cubic AgSrBaSb in F-43m, Pb_{Sb} center, 1 in 8 by GGA-PBEsol => computed energy separation between the highest filled and lowest empty states 0.000 eV
orthorhombic HgMg3S4 in Cmmm, As_{S} center (next to 2 Hg and 4 Mg), 1 in 16 by B1WC => computed energy separation between the highest filled and lowest empty states 0.000 eV
trigonal InSiTe3 in P-31m, Ga_{Te} center, 1 in 18 by DFT-LDA => computed energy separation between the highest filled and lowest empty states 0.000 eV
rhombohedral CaB2GeO6 in R-3, Ga_{Ge} center, 1 in 4 by DD-r2SCANH => computed energy separation between the highest filled and lowest empty states 0.000 eV, net spin magnetisation per cell 1 Bohr magnetons, highest spin magnetic moment among all atomic sites 0.090 Bohr magnetons
LaTiNO2 in P1, As substituting for O (site 6 of 8), 12.5% As by HSE => computed energy separation between the highest filled and lowest empty states 0.000 eV
monoclinic V3Ba2O9 in P2_1 by AM05 => computed energy separation between the highest filled and lowest empty states 0.017 eV
AlB2P3 in P3m1, Ge substituting for P (site 4 of 6), 1 in 18 by HSE => computed energy separation between the highest filled and lowest empty states 0.000 eV
hexagonal Ag2Ba2AsSb in P-6m2, Ge_{As} center, 1 in 4 by rMS-RPBEl => computed energy separation between the highest filled and lowest empty states 0.000 eV
tetragonal Bi2Ca2RbCs in P4mm, neutral Bi_{i} center, 24-atom cell by DFT-LDA => computed energy separation between the highest filled and lowest empty states 0.000 eV
rhombohedral Sb2Se2Te in R-3m, S_{Te} center, 1 in 7 by rVV10 => computed energy separation between the highest filled and lowest empty states 0.079 eV
orthorhombic Sn2CdPbSe4 in Pmmm, neutral Vac_{Sn} center, 32-atom cell by HSE => computed energy separation between the highest filled and lowest empty states 0.000 eV
triclinic SnHgS in P-1, neutral S_{i} center, 36-atom cell by HSE => computed energy separation between the highest filled and lowest empty states 0.000 eV